- HfO2(001) (monoclinic, aminated, 3.8 bridging NH2 + 3.8 bridging OH per nm²), F atom (bonded to Hf of the surface; accepting an H bond from N; one of 2 alike) of reacted ClF3 (split into ClF (with no bond to the surface) and 2 × F (on Hf)), coverage 0.95 per nm²: r2SCAN ΔSCF on r2SCAN+rVV10 geometries (remark: its lab check passed, but had no case like this; the surface is metastable, as it has a lower form; other products may be lower) BE(F 1s) relative to E_vac of the surface prior to adsorption (single-line experimental calibration) 688.04 eV